DFT results

DFT-HSE06 gives a neutral V_Ge center in LaIr₂GeSi (space group I4mm) (simulation box of 25 atoms) an electronic density of states near the Fermi level (within about 0.4 eV) of 0.333 states/eV per atom. DFT-PBEsol gives a Cd_Pd center in Y₃Pd₂Al₇ (space group R3̄m) (1 out of 8) an electronic density of states near the Fermi level (within about 0.4 eV) of 0.475 states/eV per atom. DFT-HSE06 gives In3Au4Sb3Bi2 (space group Cm) an electronic density of states near the Fermi level (within about 0.4 eV) of 0.310 states/eV per atom. DFT-r2SCAN gives a neutral V_Ru center in Mo₂CrRuN₄ (space group P3m1) (simulation box of 32 atoms) an electronic density of states near the Fermi level (within about 0.4 eV) of 0.487 states/eV per atom. SG4 gives a neutral Zr-on-Mo antisite in Ti2Zr2MoC5 (space group R3m) (40-atom cell) an electronic density of states near the Fermi level (within about 0.4 eV) of 0.251 states/eV per atom. DFT-HSE06 gives Sr₂RhAgN (space group P4/mmm) an electronic density of states near the Fermi level (within about 0.4 eV) of 0.345 states/eV per atom, a polycrystalline shear modulus in the Voigt-Reuss-Hill approximation of 35.31 GPa, a VRH Young's modulus of 89.93 GPa, a c11 of 102.3 GPa, a c12 of 20.89 GPa and a c13 of 33.45 GPa. DFT-r2SCAN predicts that an Y_Hf center in Hf₂Ge (space group I4/mcm) (1 out of 16) has an electronic density of states near the Fermi level (within about 0.4 eV) of 0.455 states/eV per atom. DFT-HSE06 predicts that In substituting for Ge (4-fold site) in Sr2ScIr4Ge3 (space group P-4m2) (1 in 12) has an electronic density of states near the Fermi level (within about 0.4 eV) of 0.261 states/eV per atom. DFT-PBEsol predicts that a neutral V_Ga center (next to 2 Ga and 4 Zn) in Zn₃Ga₅ (space group R3̄m) (simulation box of 32 atoms) has an electronic density of states near the Fermi level (within about 0.4 eV) of 0.353 states/eV per atom. DFT-r2SCAN predicts that Sn2SiGe3 (space group I-4m2) has an electronic density of states near the Fermi level (within about 0.4 eV) of 0.035 states/eV per atom. DFT-HSE06 predicts that a neutral V_Ti center (site 2 of 2) in ordered Hf₀.₂Ti₀.₈C (space group C2/m) (simulation box of 30 atoms) has an electronic density of states near the Fermi level (within about 0.4 eV) of 0.206 states/eV per atom. DFT (LDA) predicts that Li₃Ca₂Sc₃ (space group Amm2) has an electronic density of states near the Fermi level (within about 0.4 eV) of 1.376 states/eV per atom, a polycrystalline shear modulus in the Voigt-Reuss-Hill approximation of 14.11 GPa, a VRH Young's modulus of 36.57 GPa, an ω_max(Γ) of the simulation cell of 333.8 cm^-1, a Hill-averaged Poisson ratio of 0.296 and an aggregate compressional wave velocity VP of 4.839 km s⁻¹.